First-principles data

Ba6ZrS8 (Fm-3m)
functional: GGA-PBEsol
volume per atom: 31.8 Å^3/atom

Sr-Li-Zn-Ga compound SrLiZn2Ga (Imm2)
functional: OFR2
density of states within about 0.2 eV of the Fermi energy: 0.528 states/eV per atom